{"compound": "InGaAlP3", "space_group": "Cmc21", "system": "(110) surface, 3.9 Å film", "method": "PBEsol+D3(BJ)", "ionization potential [eV]": 5.64}
{"compound": "orthorhombic lanthanum yttriate(001)", "system": "5.8 Å film", "method": "WC", "ionization potential [eV]": 5.04}
{"compound": "lead disulfide(001)", "space_group": "Pnnm, No. 58", "system": "10.9 Å film", "method": "DFT (r2SCAN)", "ionization potential [eV]": 4.31}
{"compound": "KNaPH(11-20)", "space_group": "P3m1, No. 156", "system": "12.4 Å film", "method": "r2SCAN+D3(BJ)-ATM", "ionization potential [eV]": 2.89}
{"compound": "InAsF6(11-20)", "space_group": "R-3, No. 148", "system": "15.2 Å film", "method": "r2SCAN+SOC", "ionization potential [eV]": 7.88}
{"compound": "InAlAsSb(110)", "space_group": "Pmn21, No. 31", "system": "11.2 Å film", "method": "DFT (PBEsol)", "ionization potential [eV]": 4.95}
{"compound": "magnesium molybdenum nitride MgMoN2", "space_group": "P63/mmc, No. 194", "system": "(11-20) surface plane, 4.3 Å film", "method": "DFT (r2SCAN)", "ionization potential [eV]": 3.95}
{"compound": "nickel platinum fluoride Ni2PtF8", "space_group": "C2/m, No. 12", "system": "(100) surface plane, 9.2 Å film", "method": "r2SCAN+rVV10", "remark": "not the ground state", "ionization potential [eV]": 7.36}
{"compound": "Li-Ba-Sr-Bi compound Li2BaSrBi2", "space_group": "P-3m1, No. 164", "system": "(11-20) surface plane, 4.9 Å film", "method": "DFT (PBEsol)", "ionization potential [eV]": 3.15}
{"compound": "CaNi2O5", "space_group": "Pmmn", "system": "(100) surface, 5.4 Å film", "method": "DFT (r2SCAN)", "ionization potential [eV]": 4.51}
{"compound": "Ag5F4Br(100)", "space_group": "I4/m, No. 87", "system": "7.8 Å film", "method": "BEEF-vdW", "remark": "doubtful: the cells may differ in a second way, such as a distortion that only some of them made, so their differences needn't come from the stated change", "ionization potential [eV]": 5.80}
{"compound": "cadmium mercury zinc selenide Cd2Hg2ZnSe5", "space_group": "I-4m2, No. 119", "system": "(100) surface plane, 8.5 Å film", "method": "r2SCAN+rVV10", "ionization potential [eV]": 5.68}
{"compound": "scheelite-type LiBiF4(101)", "system": "4.8 Å film", "method": "SCAN+rVV10", "ionization potential [eV]": 7.53}
{"compound": "ordered Mg0.2Cd0.8O(100)", "space_group": "I-4, No. 82", "system": "15.7 Å film", "method": "hybrid DFT (HSE06)", "ionization potential [eV]": 6.33}
{"compound": "caesium bromide", "system": "thin (10-10)-oriented layer, about 13 Å thick, with Rb for the outermost Cs", "method": "HSEsol", "ionization potential [eV]": 5.90}
{"compound": "barium calcium germanide BaCaGe", "space_group": "Pnma, No. 62", "system": "(100) surface plane, 4.2 Å film", "method": "DFT (PBEsol)", "ionization potential [eV]": 2.35}
{"compound": "ordered AgCl0.5Br0.5(110)", "space_group": "I-42d, No. 122", "system": "10.6 Å film", "method": "TASK", "ionization potential [eV]": 6.53}
{"compound": "Mg2CdSe2Te(100)", "space_group": "Cmc21, No. 36", "system": "13.0 Å film", "method": "HSEsol", "ionization potential [eV]": 6.44}
{"compound": "FrK2As", "space_group": "Fm-3m", "system": "(110) surface, 11.7 Å film", "method": "hybrid DFT (HSE06)", "ionization potential [eV]": 2.38}
{"compound": "CaCO3-IIIb", "space_group": "P-1", "system": "(010) surface, 12.1 Å film", "method": "DFT (LDA)", "ionization potential [eV]": 6.55}
{"compound": "potassium sodium niobium selenide K2NaNbSe4", "space_group": "I-42m, No. 121", "system": "(100) surface plane, 12.0 Å film", "method": "hybrid DFT (HSE06)", "ionization potential [eV]": 6.15}
{"compound": "PtPS", "space_group": "P213", "system": "(001) surface, 11.6 Å film", "method": "r2SCAN+D3(BJ)", "ionization potential [eV]": 5.42}
{"compound": "CsRb4I5", "space_group": "R-3m", "system": "(11-20) surface, 7.8 Å film", "method": "DFT (PBEsol)", "ionization potential [eV]": 5.09}
{"compound": "Ge3O4(010)", "space_group": "Pbam, No. 55", "system": "12.5 Å film", "method": "DFT (PBEsol)", "ionization potential [eV]": 5.85}
{"compound": "silver cadmium gallium telluride AgCdGaTe3", "space_group": "Cm, No. 8", "system": "(010) surface plane, 8.9 Å film", "method": "WC", "ionization potential [eV]": 5.05}
{"compound": "Li-Ca-Bi compound LiCaBi", "space_group": "Pnma, No. 62", "system": "(010) surface plane, 11.7 Å film", "method": "DFT (PBEsol)", "ionization potential [eV]": 3.36}
{"compound": "tin selenide Sn3Se4", "space_group": "C2/m, No. 12", "system": "(110) surface plane, 11.5 Å film", "method": "DFT (r2SCAN)", "ionization potential [eV]": 4.97}
{"compound": "hafnium zirconium titanium sulfide HfZrTiS6", "system": "freestanding sheet", "method": "DFT (LDA)", "ionization potential [eV]": 6.40}
{"compound": "ordered AlAs0.5Sb0.5(11-20)", "space_group": "P3m1, No. 156", "system": "8.3 Å film", "method": "HSE12", "ionization potential [eV]": 5.66}
{"compound": "NaCuZrTe3", "space_group": "Pnma", "system": "(100) surface, 14.7 Å film", "method": "HISS", "ionization potential [eV]": 4.11}
{"compound": "RbCa2Cl5", "space_group": "Immm", "system": "(100) surface, 4.2 Å film", "method": "DFT (PBEsol)", "ionization potential [eV]": 6.66}
{"compound": "platinum(IV) selenide", "space_group": "R-3m, No. 166", "system": "freestanding sheet, 3 layers", "method": "vdW-DF", "ionization potential [eV]": 5.44}